First-principles data

With PBEsol ΔSCF on r2SCAN+rVV10 geometries, we obtain for a C atom (in a molecule with no bond to the surface; bonded to H and 2 N) of intact adsorbed imidazole on (OH + H)/Si(100)-(2×1) (one pair per dimer, all OH on one side of the row) (coverage 0.85 per nm²) (remark: not checked against measurements; the surface is metastable, as it has a lower form) a core-level C 1s binding-energy shift (relative to C bonded to H and 2 N in gaseous imidazole) of -0.50 eV. Calculations on a C atom (in C2H5Zn; bonded to 3 H and C) of the adsorbed product of the step ZnEt2 → ZnEt* + Et* on bare (100)-oriented copper surface (coverage 0.99 per nm²) with PBEsol ΔSCF on r2SCAN+rVV10 geometries (remark: not checked against measurements; the product may have lower forms) yield a core-level C 1s binding-energy shift (relative to C bonded to 3 H and C in gaseous ZnEt2, after adding the adsorbate-free surface's work function) of -1.34 eV. With HSE06 ΔSCF, we obtain for a C atom (bonded to 1 C at 1.68 Å and 4 Si at 1.79 to 1.92 Å; 2.0 Å from the defect's centre; 1.5 Å into the 4H-SiC from the interface at the Si face (0001) of 4H-SiC) at a C dangling bond (backed by three Si, a C adatom over a second-layer C) with added H (charge +2; 0.5 Å into the amorphous SiO2 from the interface at the Si face (0001) of 4H-SiC) in a stack of 4H-SiC/SiO2 heterostructure formed on the polar faces (model no. 2) (remark: atoms' shifts narrowly missed their lab check; one small model of the interface; the defect has rebonded away from its first site) a core-level C 1s binding-energy shift (relative to the same atom without the defect) of 3.45 eV. With PBEsol ΔSCF on r2SCAN+rVV10 geometries, we obtain for a C atom (in C4H11HfO2; bonded to 2 H, O and C; one of 2 alike) of the adsorbed product of the step O-Hf(OEt)3* → O-HfH(OEt)2* + MeCH=O (earlier: Hf(OEt)4 monomer binds at O-H and loses OEt as EtOH) on α-cristobalite SiO2 (101) with silanol number α_OH = 4.9 nm⁻² (single silanols) (coverage 0.61 per nm²) (remark: not checked against measurements; the product may have lower forms) a core-level C 1s binding-energy shift (relative to C bonded to 2 H, O and C in gaseous Hf(OEt)4) of 0.05 eV. Calculations on a C atom (in C6H18N3Si; bonded to 3 H and N; C-N 1.48 Å; one of 5 alike) of reacted SiH(NMe2)3 (split into C6H18N3Si (on Pt) and H (on Pt)) on bare Pt(111) (coverage 0.94 per nm²) with r2SCAN ΔSCF on r2SCAN+rVV10 geometries (remark: not checked against measurements; other products may be lower) yield a core-level C 1s binding-energy shift (relative to C bonded to 3 H and N in gaseous SiH(NMe2)3, after adding the adsorbate-free surface's work function) of 0.04 eV, an initial-state part of the C 1s shift (relative to C bonded to 3 H and N in gaseous SiH(NMe2)3, after adding the adsorbate-free surface's work function) of 2.26 eV and a final-state (screening) part of the C 1s shift (relative to C bonded to 3 H and N in gaseous SiH(NMe2)3, after adding the adsorbate-free surface's work function) of -2.22 eV. With r2SCAN ΔSCF on r2SCAN+rVV10 geometries, we obtain for a C atom (bonded to 3 H and C; one of 4 alike) of intact adsorbed SiH2(NEt2)2 on Ru(0001), with a full layer of H in fcc hollows (coverage 0.63 per nm²) (remark: not checked against measurements; at best metastable, as a reacted form is lower) a core-level C 1s binding-energy shift (relative to C bonded to 3 H and C in gaseous SiH2(NEt2)2, after adding the adsorbate-free surface's work function) of -0.56 eV, an initial-state part of the C 1s shift (relative to C bonded to 3 H and C in gaseous SiH2(NEt2)2, after adding the adsorbate-free surface's work function) of 1.07 eV and a final-state (screening) part of the C 1s shift (relative to C bonded to 3 H and C in gaseous SiH2(NEt2)2, after adding the adsorbate-free surface's work function) of -1.63 eV. With r2SCAN ΔSCF, we obtain for B on N's site next to C on N's site in h-BN (space group P63/mmc) (at the measured lattice, charge +1, atom: C with 4 B at 1.47 to 1.71 Å, part of the defect) (remark: such values missed their lab check) a core-level C 1s binding-energy shift (relative to C on N's site at charge -1) of 5.75 eV, an initial-state part of the C 1s shift (relative to C on N's site at charge -1) of 6.34 eV and a final-state (screening) part of the C 1s shift (relative to C on N's site at charge -1) of -0.59 eV. Calculations on a C atom (bonded to 2 F, and to O and Hf of the surface) of intact adsorbed CF2 on a-HfO2 (6.7 OH/nm²) (coverage 0.84 per nm²) with r2SCAN ΔSCF on r2SCAN+rVV10 geometries (remark: not checked against measurements; one small patch, and a learned potential made the glass; partly dissociated, with a bond stretched by over 18%; at best metastable, as a reacted form is lower; a bond of the surface opens) yield a core-level C 1s binding-energy shift (relative to C bonded to 2 F in gaseous CF2) of -5.21 eV, an initial-state part of the C 1s shift (relative to C bonded to 2 F in gaseous CF2) of -1.97 eV and a final-state (screening) part of the C 1s shift (relative to C bonded to 2 F in gaseous CF2) of -3.24 eV. With r2SCAN ΔSCF on r2SCAN+rVV10 geometries, we obtain for a C atom (bonded to 2 H, N and C; one of 4 alike) of intact adsorbed SiH2(NEt2)2 on bare (110)-oriented molybdenum surface (coverage 0.65 per nm²) (remark: not checked against measurements; at best metastable, as a reacted form is lower) a core-level C 1s binding-energy shift (relative to C bonded to 2 H, N and C in gaseous SiH2(NEt2)2, after adding the adsorbate-free surface's work function) of -0.78 eV, an initial-state part of the C 1s shift (relative to C bonded to 2 H, N and C in gaseous SiH2(NEt2)2, after adding the adsorbate-free surface's work function) of 1.30 eV and a final-state (screening) part of the C 1s shift (relative to C bonded to 2 H, N and C in gaseous SiH2(NEt2)2, after adding the adsorbate-free surface's work function) of -2.08 eV. Calculations on a C atom (in C10H31N5Ta; bonded to 3 H and N; one of 10 alike) of reacted Ta(NMe2)5 (turned into C10H31N5Ta (with H from the slab, on O)) on amorphous Al2O3 with 7.2 OH per nm² (coverage 0.45 per nm²) with HSE06 ΔSCF on r2SCAN+rVV10 geometries (remark: not checked against measurements; one small patch, and a learned potential made the glass; the surface is metastable, as it has a lower form; other products may be lower) yield a core-level C 1s binding-energy shift (relative to C bonded to 3 H and N in gaseous Ta(NMe2)5) of -0.02 eV. With r2SCAN ΔSCF on r2SCAN+rVV10 geometries, we obtain for a C atom (bonded to 3 F and C; one of 2 alike) of intact adsorbed hexafluoroacetylacetone (enol) on bare (110)-oriented tantalum surface (coverage 0.81 per nm²) (remark: not checked against measurements) a core-level C 1s binding-energy shift (relative to C bonded to 3 F and C in gaseous Hhfac, a mean over 2 such atoms, after adding the adsorbate-free surface's work function) of -2.42 eV, an initial-state part of the C 1s shift (relative to C bonded to 3 F and C in gaseous Hhfac, a mean over 2 such atoms, after adding the adsorbate-free surface's work function) of -0.14 eV and a final-state (screening) part of the C 1s shift (relative to C bonded to 3 F and C in gaseous Hhfac, a mean over 2 such atoms, after adding the adsorbate-free surface's work function) of -2.28 eV. Calculations on a C atom (bonded to 2 H, C and Al; C-C 1.54 Å, C-Al 1.98 Å) of intact adsorbed AlEt3 on hydroxylated monoclinic ZrO2(-111), with 4.5 bridging OH per nm² (coverage 0.75 per nm²) with r2SCAN ΔSCF on r2SCAN+rVV10 geometries (remark: not checked against measurements; a bond of the surface opens) yield a core-level C 1s binding-energy shift (relative to C bonded to 2 H, C and Al in gaseous AlEt3) of -1.75 eV, an initial-state part of the C 1s shift (relative to C bonded to 2 H, C and Al in gaseous AlEt3) of -0.94 eV and a final-state (screening) part of the C 1s shift (relative to C bonded to 2 H, C and Al in gaseous AlEt3) of -0.81 eV. With r2SCAN ΔSCF on r2SCAN+rVV10 geometries, we obtain for a C atom (bonded to 3 H and O) of intact adsorbed MeOH on bare Cu2O(111) (coverage 0.81 per nm²) (remark: not checked against measurements; another termination may be more stable; the surface is metastable, as it has a lower form; includes a rearrangement of the slab; less sure, as electrons probably drifted into a level that the hole pulls down) a core-level C 1s binding-energy shift (relative to C bonded to 3 H and O in gaseous MeOH) of -0.48 eV and a final-state (screening) part of the C 1s shift (relative to C bonded to 3 H and O in gaseous MeOH) of -1.92 eV. Calculations on a C atom (bonded to 2 C, and to Ru of the surface) of intact adsorbed dicobalt hexacarbonyl tert-butylacetylene on bare RuAl (110) substrate (coverage 1.00 per nm²) with PBEsol ΔSCF on r2SCAN+rVV10 geometries (remark: not checked against measurements; partly dissociated, with a bond stretched by over 18%; at best metastable, as a reacted form is lower) yield a core-level C 1s binding-energy shift (relative to C bonded to 2 C and 2 Co in gaseous CCTBA, after adding the adsorbate-free surface's work function) of -1.81 eV. With HSE06 ΔSCF on r2SCAN+rVV10 geometries, we obtain for a C atom (in C2H6In; bonded to 3 H and In) of reacted InMe3 (split into C2H6In (on Al and F) and CH3 (on Al)) on AlN(0001) with 3/4 ML of F (1 ML = one per top-layer Al atom) (coverage 1.00 per nm²) (remark: not checked against measurements; the slab has an unscreened polarization field; other products may be lower) a core-level C 1s binding-energy shift (relative to C bonded to 3 H and In in gaseous InMe3) of 0.79 eV. With r2SCAN ΔSCF on r2SCAN+rVV10 geometries, we obtain for a C atom (in C6H14NSi; bonded to H, N and 2 C; one of 2 alike) of reacted SiH3(NiPr2) (split into C6H14NSi (on Pd) and 3 × H (on Pd)) on bare (111)-oriented palladium surface (coverage 0.95 per nm²) (remark: not checked against measurements; other products may be lower; the hole is probably overscreened in this small cell; a charge-transfer final state, so the main line may lie higher) a core-level C 1s binding-energy shift (relative to C bonded to H, N and 2 C in gaseous SiH3(NiPr2), after adding the adsorbate-free surface's work function) of -0.25 eV and a final-state (screening) part of the C 1s shift (relative to C bonded to H, N and 2 C in gaseous SiH3(NiPr2), after adding the adsorbate-free surface's work function) of -1.56 eV.